formula  system  method  remark  quadrupole coupling C_Q of ⁷¹Ga [MHz]  field-gradient asymmetry η
low-density amorphous InGaZnO₄ (5.53 g/cm³)  Ga atom (bonded to 4 O; 3.72 Å from the defect) at interstitial H (charge -1; as H on metal; nearest metals In at 1.9 Å, In at 2.0 Å, Zn at 2.2 Å, Ga at 3.2 Å and Zn at 3.3 Å)  r2SCAN meta-GGA  such values missed their lab check; a learned potential made the glass; usually not the lowest form at this charge  -20.5  0.89